PtNi₄Cu₄ [I4/mmm]; PBEsol; wavenumber of the lowest-lying optical phonon at the Brillouin zone centre (negative if imaginary): 129.8 1/cm
FrK2CrO4 [I-42m], (100) surface, 12.7 Å film; r2SCAN; highest spin magnetic moment among all atomic sites: 0.831 Bohr magnetons
Mo3Pt2N [P4132], W substituting for Mo, 1 in 12; PBEsol; calculated electronic gap between occupied and empty levels: 0.000 eV
CeSI (cerium iodosulfide) [Pbca], (001) surface plane, 7.4 Å thick film; CHGNet 0.3.0 (machine-learned potential); surface energy: 0.28 J/m2
CaNiSb₂ [P4/nmm], neutral Ca monovacancy, 32-atom supercell, elemental reference states; r2SCAN; energy of formation: 3.35 eV
Ag₂HPO₄ (disilver hydrogen phosphate) [P3₁12], Cd-on-Ag substitution (5-fold site), substitution level 1/6; r2SCAN+rVV10; substitution energy E_sub: -0.67 eV
CaBiO2Cl [P21/m]; r2SCAN+D4+SOC; calculated energy gap: 3.79 eV
UMoC₂ (001) [Pnma], 11.0 Å thick film; PBEsol; near-Fermi-level density of states (DOS, window half-width ≈ 0.2 eV): 1.112 states/eV per atom
DyRuAsO (100) [P4/nmm], 4.0 Å thick film; r2SCAN; VBM depth below vacuum: 4.32 eV
NbAu2 [P6/mmm], Mn substituting for Au, 1 in 18; PBEsol; near-Fermi-level density of states (DOS, window half-width ≈ 0.4 eV): 0.451 states/eV per atom; spin polarization near EF: -26.55 %; highest spin magnetic moment among all atomic sites: 3.141 Bohr magnetons
Mg₂LaPd₂ (100) [I4/mmm], 8.2 Å thick film; PBEsol; vacuum work function: 3.59 eV
Cu₄SnSiTe₆ [Cm]; r2SCAN; average bond length from Sn to its 4 closest atoms: 2.817 Å; average bond length from Si to its 4 closest atoms: 2.587 Å
MgZnSe₂ (100) [Pmn2₁], 4.1 Å thick film; r2SCAN; VBM depth below vacuum: 6.39 eV
Co₃Si₂ [P3̄m1]; LDA; near-Fermi-level density of states (DOS, window half-width ≈ 0.2 eV): 0.391 states/eV per atom
PdNi₃N [Cm], neutral N monovacancy (4-fold site), 30-atom supercell, elemental reference states; PET-OMat-S (machine-learned potential); energy of formation: 0.07 eV
Pd₂Te [I4/mmm]; PET-MAD-S 1.6 (machine-learned potential); ΔHf: -0.23 eV atom⁻¹